Calculated properties

Compound, Theory, Remark, Activation energy including any defect formation (along [1-10]) [eV], Activation energy including any defect formation (along [33-2]) [eV], Activation energy in the easiest direction minus the bulk's [eV], "Activation energy in the easiest direction minus the bulk's, plus the segregation energy [eV]"
diffusion of Mg along the Σ11 (113)[1-10] symmetric tilt GB in fcc Cu, PBEsol, the same calculation in r2SCAN missed its lab check, 1.45, 1.81, -0.43, -0.68